Simulation summary

the reaction IrO(Cp)* → Ir(Cp)* + O* on Ir(100); harmonic transition-state theory on RPBE//rev-vdW-DF2; log₁₀(k_−1/s⁻¹), reverse step, per site with θ = 1 for each reacting adsorbate, T = 300 °C -1.7
the reaction H2* → 2 H* on Ru(10-15) precovered with 1.8 chd per nm², 1.69 nm² cell, chd: 1,3-cyclohexadiene; harmonic transition-state theory on RPBE//rev-vdW-DF2; log₁₀(k_−1/s⁻¹), reverse step, per site with θ = 1 for each reacting adsorbate, T = 300 °C 7.7; log10 of the reactive sticking probability at 300 °C, assuming no blocking by the layer 0.0
reaction Rh(CH2CHCHCH2)(Cp)* + O* → Rh(Cp)* + CH2CHCH(CH2)O* on Rh(100); harmonic transition-state theory on r²SCAN+rVV10//rev-vdW-DF2 (remark: the same calculation in rev-vdW-DF2 missed its lab check on barriers; the saddle is only one stage's, and another may be higher; a lower path, on which other bonds change too, may exist; DFT didn't follow the whole path); log₁₀(k_−1/s⁻¹), reverse step, per site with θ = 1 for each reacting adsorbate, T = 300 °C -6.4
reaction MoCp(CO)2(NO)* + O* → Mo(cyclo[CCHCHCHCH])(CO)2(NO)* + OH* on Mo(321); harmonic transition-state theory on optB88-vdW//rev-vdW-DF2 (remark: the same calculation in rev-vdW-DF2 missed its lab check on barriers; an adsorbate's ring lies on the surface, and has nearly left its metal); log₁₀(k_−1/s⁻¹), reverse step, per site with θ = 1 for each reacting adsorbate, T = 300 °C -1.7